Calculated properties

PBEsol run on Ni6InSb (P-6m2) finished: ΔEf = -0.2 eV per atom
SevenNet-0 (machine-learned potential) run on Zr3Nb3SiAs2 (#189) finished: ΔEf = -0.8 eV per atom
SevenNet-0 (machine-learned potential) run on Pb2SnSSe2 (#42) finished: V/N = 28 Å³ per atom
mTASK run on AgAlSe2 (P-4m2), -0.75% biaxial strain in the (001) plane finished: calculated bandgap = 2.7 eV; vs observed: unstrained AgAlSe2 (chalcopyrite, I-42d): band gap 2.55 eV